DFT results

## tetragonal (P42/nmc) Hf0.5Zr0.5O2 with Ca on 6.25% of the cation sites and W on 6.25% of the cation sites, stress-free, one quasi-random Hf14Zr14Ca2W2O64 cell
r²SCAN+rVV10 results
remark: the tetragonal cell is distorted, and is tetragonal only on average
ECN(W): 4.9
mean bond length around W: 1.869 Å
ECN(O): 3.1
mean bond length around O: 2.110 Å